Q: What does r²SCAN+SOC give for ZrMoSi in Pnma (r2SCAN structure, axes b < a < c)?
A: The mean Fermi velocity is 3.85 ×10⁵ m/s.